DFT results

| Compound | Space group | Functional | Remark | Structural energy difference relative to the P41 form [meV atom⁻¹] |
|---|---|---|---|---|
| tellurium (Te) | P21 | vdW-DF3-opt1 | doubtful: it includes the strain energy of another functional's geometry | 17.96 |